IGZO (P2/m), defect pair of an O-site vacancy and a N-on-O substitution (V_O–N_O), cation-ordered structure, O site coordinated by 2 Ga + 2 Zn (mean distance 1.99 Å) and O site coordinated by 2 Ga + 2 Zn (mean distance 2.03 Å), total magnetic moment 1 μB for q = 0 and 0 μB for q = -1 | r2SCAN + one-dimensional multiphonon theory with HSE06 coupling (remark: one charge is never the lowest (negative U); one charge would lose its carrier to a band; from an extrapolated curve; other routes probably dominate; such values missed their lab check badly, and real capture can be far faster) | direct multiphonon capture cross-section at 300 K (hole capture at charge -1): 1.7e-17 cm²
Cl-terminated Si(100)-(2×1), one Cl per dimer atom, etch step (*Ge)(*Si)(*SiCl)SiCl → the surface without it + SiCl2(g) (SiCl2 leaving, with its neighbour's Cl; Ge in place of one of the site's Si neighbours), surface unit cell of 1.18 nm² | HSE06-D3(BJ)//r2SCAN+rVV10 (remark: not checked against measurements; for the first to leave a perfect terrace) | reaction energy (to the adsorbed products, before desorption): 4.83 eV
fluorinated β-Ga2O3(010) with 11.6×10¹⁴ F/cm², ligand transfer F* + Hacac → acac* + HF, which hands acac to a top Ga atom (originally bonded to 3 F and 2 O), surface unit cell of 1.37 nm² | r2SCAN+rVV10 (remark: the saddle may be that of another motion; the surface is metastable, as it has a lower form) | zero-point correction to the activation barrier (from the adsorbed state): -0.07 eV | zero-point correction to the transition-state energy (relative to the separated reactants): -0.05 eV
pristine ruthenium (0001) substrate, C atom (bonded to 2 H and 2 C; one of 2 alike) of intact adsorbed butanal, θ = 0.99 nm⁻² | RPBE ΔSCF on r2SCAN+rVV10 geometries (remark: not checked against measurements) | core-level C 1s binding-energy shift (relative to C bonded to 2 H and 2 C in gaseous butanal, 1.50 and 1.52 Å from its heavy neighbours, after adding the adsorbate-free surface's work function): -1.49 eV
tetragonal (P42/nmc) ZrO2:Al with Al at a cation-site fraction of 6.25% and compensating V_O at an O-site fraction of 1.56%, film constrained in plane to the (001) net of the polar phase, biaxially strained by 0%, own lowest-energy orientation, alloy modeled by one Zr30Al2O63 SQS | r2SCAN+rVV10 (remark: this method missed its lab check) | energy relative to the polar Pca21 film: -0.5 meV per formula unit
amorphous Al2O3 surface bearing 7.2 OH groups per nm², reaction [C2H2N3]* + Mo(CO)6 → [C2H2N3]Mo(CO)5* + CO at a full inhibitor layer of 1,2,4-triazole (bound by triazole + OH* → C2H2N3* + H2O; 2.7 per nm²), less one molecule per cell,, 1.11 nm² surface unit cell | r2SCAN+rVV10 (remark: an unconfirmed saddle; one patch of a glass that a learned potential made; the slab has a lower form) | reacting Mo-N distance at the transition state: 2.80 Å | reacting Mo-C distance at the transition state: 2.71 Å
Ir(111) + adatom, reaction Ir(HCOO)2* + HCOOH(g) → Ir(HCOO)3* + 0.5 H2(g) at the added Ir atom (originally bonded to 3 Ir), surface unit cell of 1.59 nm² | RPBE//r2SCAN+rVV10 (remark: not checked against measurements; a state may be metastable) | reaction energy of the ligand's uptake: 0.08 eV
Ca-doped SrTiO3 perovskite (4 Ca replacing Sr per 8 f.u.), (001) layer, ε_biaxial = +2%, one quasi-random configuration, SG Pm, pseudocubic setting with a ≤ b | PBEsol (remark: not checked against measurements; for one orientation of the dopants) | lattice constant a: 3.940 Å | lattice constant b: 3.940 Å | lattice constant c: 3.788 Å | volume per formula unit: 58.82 Å³
amorphous In-Zn oxide (In:Zn = 1:2), O atom (neighbours Zn at 1.97 Å (which has 4 O), Zn at 2.00 Å (4 O), Zn at 2.02 Å (5 O), In at 2.09 Å (4 O); 3.1 Å from the defect) at an O vacancy (charge +1; the missing O was bonded to 2 In and 2 Zn; nearest metals In at 2.0 Å, Zn at 2.1 Å, In at 2.2 Å, Zn at 2.9 Å and Zn at 3.5 Å) | HSE06 on r2SCAN geometries (remark: not checked against measurements; a learned potential made the glass; it may ionize in a larger cell; this form is never the stable one in HSE06) | isotropic ¹⁷O hyperfine coupling: -45.0 MHz | principal ¹⁷O hyperfine value (smallest in size): -37.8 MHz | principal ¹⁷O hyperfine value (middle in size): -37.9 MHz | principal ¹⁷O hyperfine value (largest in size): -59.4 MHz
gaseous In(NEtMe) | PBE0-D3(BJ) | dipole moment: 0.30 D | HOMO energy: -5.54 eV | computed HOMO-LUMO gap: 4.19 eV | zero-point energy: 285.0 kJ/mol | standard entropy at 298 K: 357 J/(mol K) | harmonic wavenumber of the strongest infrared band: 2946 cm-1
CH2NH* → CH2* + NH* on Al/Co-terminated CoAl(110) | RPBE//rev-vdW-DF2 (remark: not checked against measurements) | reaction energy (each species adsorbed separately): -0.06 eV
RuAl (Pm-3m), free-standing 1.05 nm thick (110) film, 5 atomic layers, with 7.9 H atoms/nm² adsorbed in an ordered layer on the top face | r2SCAN (remark: magnetic here, unlike the bulk, perhaps spuriously) | height of H above the film's highest atom: 0.97 Å | shortest distance from adsorbed H to Ru: 1.82 Å | shortest distance from adsorbed H to Al: 2.06 Å
O interstitial at the Σ27 boundary joining (1 -4 1) and (-11 -4 5) planes of two bcc Mo grains, asymmetric, misorientation 35.4°, site 2 of 87, sorted from most to least stable with an ML potential, 0.79 solute atoms nm⁻² | PBEsol (remark: not checked against measurements; the solute changed the boundary's structure) | segregation energy from its most stable site in bulk Mo (negative if bound): -2.46 eV
aqueous-phase deprotonation step [Ta(O2)(OH)3(H2O)2] → [Ta(O2)(OH)4(H2O)]⁻ + H⁺, ligand, in any protonation state: peroxide | PBE0-D3(BJ)/SMD//B3LYP-D4 with no outer waters and a literature proton hydration energy (remark: the same calculation in ωB97M-V/SMD missed its lab check; the method's mean absolute error on like measurements is 4.1 log units) | pKa at 25 °C: 8.1
ordered Hf0.5Zr0.5O2 (Pc), diffusion of interstitial Zn, an ordered alloy, path: the lowest for long-range travel along one line, charge 0 | r2SCAN (remark: not checked against measurements) | migration barrier: 1.69 eV
bixbyite indium oxide, defect pair of a W-on-In substitution and a C-on-O substitution (W_In–C_O), charge +1, C1 symmetry, atom: the defect's C, with 1 W, 3 In and 1 O as neighbours | r2SCAN | on-site force constant (stiffest axis, with all other atoms held): 41.1 eV/Å² | on-site force constant (middle axis, with all other atoms held): 9.81 eV/Å² | on-site force constant (softest axis, with all other atoms held): 8.67 eV/Å²
Ru2Si (Pnma), freestanding 0.4-nm-thick (010)-oriented thin film, 2 ML, T = 300 K, I ∥ [001] | PBEsol on rescaled r2SCAN geometries (remark: not checked against measurements; very sensitive to the Fermi level) | ballistic conductance per width (Fermi level shifted by -0.2 eV): 3.28 G₀/nm | ballistic conductance per width (Fermi level shifted by -0.1 eV): 2.46 G₀/nm | ballistic conductance per width (Fermi level shifted by +0.1 eV): 3.06 G₀/nm | ballistic conductance per width (Fermi level shifted by +0.2 eV): 4.38 G₀/nm
single gas-phase pair of neutral N atoms, lowest electronic state found, classical scattering, repulsive part of the potential, vs. center-of-mass energy | scalar-relativistic PBE0 (remark: not checked against measurements) | momentum-transfer cross section (at 100 eV): 1.10 Å² | momentum-transfer cross section (at 300 eV): 0.628 Å² | momentum-transfer cross section (at 1000 eV): 0.235 Å² | momentum-transfer cross section (at 3000 eV): 0.0775 Å²
Al0.75Sc0.25N (wurtzite), In content 8.33% of cation sites, stress-free, Al32Sc12In4N48 SQS supercell, one configuration | r2SCAN+rVV10 (remark: this method missed its lab check) | optical permittivity perpendicular to c: 4.97 | optical permittivity along c: 5.19
Pca2_1 Hf0.5Zr0.5O2(001) ferroelectric capacitor with Si-terminated MoSi2(001) electrodes under short-circuit boundary conditions, 8 cation planes thick, ordered alloy, tetragonal MoSi2 strained to fit the film, abrupt single-domain model, polarization counted from cubic fluorite | HSE06 band edges on the r2SCAN+rVV10 line-up (remark: this method missed its lab check) | electron barrier (interface that the polarization points away from): 1.96 eV | electron barrier (interface that the polarization points toward): 2.64 eV | hole barrier (interface that the polarization points away from): 3.83 eV | hole barrier (interface that the polarization points toward): 3.15 eV
amorphous In-Zn-O with In:Zn = 1:3, Zn atom (bonded to 4 O at 1.94 to 2.02 Å), quenched sample no. 3, free of defects | r2SCAN (remark: such values missed their lab check; a learned potential made the glass) | quadrupole coupling C_Q of ⁶⁷Zn: 16.1 MHz | field-gradient asymmetry η: 0.78
beta-silicon nitride, defect pair of a N-site vacancy and a Si-on-N antisite (V_N–Si_N), charge -3, spin 1/2, on the N site with 3 Si at a mean 1.74 Å and the N site with 3 Si at a mean 1.74 Å, about C1 symmetry, nucleus: N with 3 Si at 1.71 to 1.86 Å, 1.86 Å from the atom with the most spin | r2SCAN on HSE06 geometries (remark: in a test radical the isotropic part was over 25% off the all-electron value) | isotropic ¹⁴N hyperfine coupling a: 53.6 MHz | axial ¹⁴N hyperfine coupling b (A∥ = a + 2b): 2.49 MHz
NiAl3 (Pnma) | rev-vdW-DF2 | highest phonon frequency, without LO-TO splitting: 401 cm-1 | zero-point energy: 0.043 eV/atom | vibrational entropy at 298 K per mole of formula units: 101.3 J/(mol K)
bare Cu(111), reaction SiMe3(NMe2) → SiMe3* + NMe2* (dissociative adsorption), 0.88 nm² cell | r2SCAN+rVV10 (remark: this method missed its lab check on barriers) | activation barrier (from the adsorbed state): 1.80 eV | transition-state energy (relative to the separated reactants): 0.87 eV | reverse barrier: 1.33 eV | overall barrier (largest rise from any state to a later one): 1.80 eV
α-cristobalite SiO2(101) with 4.9 Q3 silanols (single Si-OH) per nm², reaction O-Hf(C5H5)(NMe2)2* + NH3 → O-Hf(C5H5)(NH2)(NMe2)* + HNMe2 (co-reactant's ligand exchange; following O-H* + HfCp(NMe2)3 → O-Hf(C5H5)(NMe2)2* + HNMe2; the grafted Hf is bonded to one O of the surface), surface cell area 1.63 nm² | RPBE//r2SCAN+rVV10 (remark: r2SCAN+rVV10 missed its lab check on barriers; a higher saddle may lie on the way; a lower path may exist) | activation barrier (from the adsorbed state): 1.61 eV | transition-state energy (relative to the separated reactants): 1.29 eV
the reaction H2O* → OH* + H* on N/Ti-terminated TiN(100) | harmonic transition-state theory on rev-vdW-DF2 (remark: this method missed its lab check on barriers) | log10 of the forward rate constant in s⁻¹ (200 °C): 8.9 | log10 of the forward rate constant in s⁻¹ (300 °C): 9.4 | log10 of the forward rate constant in s⁻¹ (400 °C): 9.8 | log10 of the backward rate constant in s⁻¹ (300 °C, per site at unit coverages): 7.6 | log10 of the reaction probability per collision from the gas (300 °C): -1.1
the reaction cyclo[CCHCHCHCH]* → CHCHCHCHC* on Ni/Si-terminated NiSi(010) (axes b < a < c) | harmonic transition-state theory on optB88-vdW//rev-vdW-DF2 (remark: the same calculation in rev-vdW-DF2 missed its lab check on barriers) | log10 of the forward rate constant in s⁻¹ (200 °C): -3.0 | log10 of the forward rate constant in s⁻¹ (300 °C): -0.3 | log10 of the forward rate constant in s⁻¹ (400 °C): 1.5
rutile GeO2 (P42/mnm), Cu on Ge's site, in its lowest form at each charge | DD-r2SCAN (remark: not checked against measurements) | relaxation volume (charge -2, Fermi level at the valence band top): 7.5 Å³ | relaxation volume (charge -2, Fermi level at the conduction band bottom): -9.2 Å³
amorphous In-Ga oxide (In:Ga = 3:1), nearest metal to an H on metal at an O vacancy holding one H (charge +1) | r2SCAN ΔSCF (remark: not checked against measurements; a learned potential made the glass; without the cell's charged background, about 0.2 eV higher per unit of positive charge) | core-level Ga 2p binding-energy shift (relative to its element's mean in the defect-free film, mean over 7 sites where that is Ga): 0.24 eV | core-level Ga 2p binding-energy shift (relative to its element's mean in the defect-free film, lowest of 7 sites where that is Ga): -0.10 eV | core-level Ga 2p binding-energy shift (relative to its element's mean in the defect-free film, highest of 7 sites where that is Ga): 0.48 eV
polar orthorhombic (Pca21) HfO2 with Ti on 6.25% of the cation sites, (111) film, +2% biaxial strain, one Hf30Ti2O64 SQS, lowest-barrier unconstrained switching path found, 32 f.u. | HSE06 on r2SCAN+rVV10 geometries | computed band gap (at the transition state): 4.58 eV
gas-phase dissociative electron attachment e⁻ + nBuSH → CH3CH2CH2CH2S + H⁻, parent molecule: 1-butanethiol | B2GP-PLYP-D3(BJ)//ωB97X-D3(BJ) (remark: not checked against measurements) | thermochemical threshold energy at 0 K: 3.05 eV
1.3×10²¹ cm⁻³ Al-doped SiC (polytype 4H, P63mc, C-site dopant fraction 2.78%), uncharged dopants in a regular array, each on a quasi-cubic site next to 4 silicon atoms, r2SCAN lattice as before doping, 3m symmetry at the dopant, SOC ignored | HSE06 on r2SCAN geometries (remark: not checked against measurements; another form is close in energy, and other methods may prefer it) | computed mean energy of the lowest minority-spin impurity band in the gap (above the valence band edge): 1.14 eV | computed bottom of the lowest minority-spin impurity band in the gap (above the valence band edge): 1.11 eV | computed top of the lowest minority-spin impurity band in the gap (above the valence band edge): 1.29 eV | filling of the lowest minority-spin impurity band in the gap: 100 % | share on Al of the lowest minority-spin impurity band in the gap: 22 % | share on Al's neighbors of the lowest minority-spin impurity band in the gap: 35 %